formula & space group & method & lowest optical phonon at the zone centre (negative if imaginary) [cm⁻¹] \\
\hline
monoclinic As$_{2}$SSe$_{2}$ & C2/m, monoclinic & rVV10 & 46.41 \\